Calculated properties

Ga1 N1 Ti2 in No. 166
functional: HSE06
density of states within about 0.2 eV of the Fermi energy: 0.291 states/eV per atom
average Fermi velocity: 4.328 10⁵ m/s

Bi1 Ga1 O3 in No. 8, pressure: 12 GPa
functional: r2SCAN
remark: doubtful: the cell may not be fully relaxed
lattice parameter along the a axis: 5.134 Å
lattice constant b: 5.134 Å
mean NN distance: 1.942 Å
longest O bond length in the first coordination shell: 1.910 Å

La2 Lu1 Ni2 in No. 65
functional: r2SCAN
density of states within about 0.2 eV of the Fermi energy: 0.740 states/eV per atom
unscreened plasma energy averaged over polarisation directions: 3.129 eV
orientationally averaged ρλ figure of merit: 18.70 10⁻¹⁶ Ω m²

Ca1 Cr4 Mn1 Se8 in No. 216, uniaxial [111] strain of +1%, laterally clamped
functional: HLE16
magnetic moment: 1.21 Bohr magnetons per atom

Au2 Cs2 Mg2 S1 Se3 in No. 8
functional: PBEsol
GH: 9.74 GPa
Hill-averaged Young's modulus: 25.49 GPa
frequency of the highest optical mode at Γ in the computed cell: 348.0 cm-1
alloy formation enthalpy from the Cmme parent compounds CsMgAuS2 and CsMgAuSe2: 1.373 meV atom⁻¹
Poisson's ratio νH in the Hill approximation: 0.308
polycrystalline longitudinal sound velocity: 2.472 km s⁻¹

Cd2BeS2Te in P3m1
functional: r2SCAN
volume per atom: 24.6 Å3/atom

C2 Ca1 Cu1 in No. 38
functional: r2SCAN+rVV10
volume per atom: 12.9 Å3/atom

Ba2 Bi2 O2 Se3 in No. 12
functional: PBEsol
CBM effective mass: 0.33 m_0

CdSb2PbO6 in R3
functional: MACE-MPA-0 (machine-learned potential)
heat of formation: -1.23 eV/atom

Mg3BeSe2Te2 in R3m
functional: PBEsol
theoretical VBM–CBM gap: 1.56 eV

chalcopyrite copper indium diselenide, uniaxial strain ∥ [110]: +0.8%
functional: r2SCAN
lowest ω_opt(Γ) (< 0 if imaginary): 57.97 cm-1
orientation-averaged phonon thermal conductivity at 300 K: 7.489 W/m·K
lattice thermal conductivity perpendicular to the c axis at 300 K: 7.500 W/m·K
κL,c(300 K): 7.466 W/m·K
average lattice thermal conductivity of the isotopically pure crystal at 300 K: 7.529 W/m·K
observed: unstrained CuInSe2 (chalcopyrite, I-42d): thermal conductivity = 0.086 W/(cm K), thermal conductivity = 3.7 W/(m K) (300 K)

InAl3As4 in P3m1
functional: r2SCAN
lowest ω_opt(Γ) (< 0 if imaginary): 46.20 cm-1